crystal & space group & system & theory & remark & result \\
\hline
ScAl$_3$N$_4$ & Amm2, #38 & at p = 4 GPa & mTASK & - & computed smallest valence-to-conduction band gap at the same k-point 4.686 eV \\
CaYB$_2$O$_6$ & R$\bar{3}$, #148 & fixed BaYB$_2$O$_6$ cell & DFT (r2SCAN) & without LO-TO splitting & highest Γ-point phonon frequency 1160 cm-1 \\
HfAuAg$_2$ & I4/mmm, #139 & - & optB88-vdW & - & V/N 18.2 Å3/atom \\
Cd$_2$Hg$_4$STe$_5$ & P3m1, #156 & - & Stillinger-Weber (force field) & without LO-TO splitting & highest Γ-point phonon frequency 310 cm-1 \\
Mg$_2$ZrIn$_5$ & C222, #21 & - & DFT (LDA) & doubtful: it includes the strain energy of another functional's geometry & energy relative to the composition-weighted average of MgZr$_3$ and MgIn$_3$ in their I4/mmm forms -81.22 meV/atom \\
La$_2$Zn$_3$Al & Cm, #8 & - & DFT (PBEsol) & - & ΔH$_f$ -0.38 eV per atom \\
SrNiRuGe$_2$ & I$\bar{4}$m2, #119 & - & AM05 & - & V/N 18.0 Å3/atom \\
SrAgBi & P6$_3$/mmc, #194 & - & DFT (PBEsol) & - & computed bandgap 0.00 eV \\